Calculated properties

Compound	Symmetry	Case	Method	Remark	Result
beta-Ga2O3	C2/m	In on Ga's site next to Li on Ga's site, charge -2, on the Ga site with 6 O at 1.94 to 2.07 Å, atom: O with 2 Ga at 1.81 to 1.97 Å, 1 Li at 2.10 Å and 1 In at 2.13 Å, 2.1 Å from the defect	r2SCAN ΔSCF	such values missed their lab check	ΔE$_B$(O 1s) relative to the same site in the perfect lattice -1.38 eV; O 1s BE shift referenced to the mean over O sites in the pristine host -1.28 eV; initial-state component of the oxygen 1s XPS chemical shift, referenced to the same crystallographic site in the defect-free host -1.52 eV; ΔE$_B$(O 1s) due to final-state effects (vs. the same site in the pristine host) 0.14 eV
(001)-oriented monoclinic HfO$_2$ on amorphous SiO$_2$	-	O atom (bonded to 1 Si at 1.60 Å and 2 Hf at 2.24 to 2.27 Å; 3.6 Å from the defect's centre; at the interface) at interstitial H (charge +1; 3.3 Å into the amorphous SiO2 from the interface) in a stack	PBEsol ΔSCF on HSE06 geometries	atoms' shifts narrowly missed their lab check; one small model of the interface	O 1s binding energy shift with respect to the same atom without the defect 0.78 eV; O 1s chemical shift due to initial-state effects, relative to the same atom in the defect-free system 0.68 eV; core-hole screening contribution to the O 1s shift with respect to the same atom in the absence of the defect 0.10 eV